Simulation summary

SnHgF6 (R-3, no. 148) was studied in r²SCAN+rVV10, where its compression modulus equals 32 GPa. Sc2NSe (R-3m, no. 166) was studied in r2SCAN meta-GGA, where its compression modulus equals 134 GPa. Within r²SCAN+rVV10, RuSnTe (P21/c, no. 14) is found to have a compression modulus of 116 GPa. Nb15MnC16 (Im-3m) was studied in r2SCAN meta-GGA, where its compression modulus equals 294 GPa.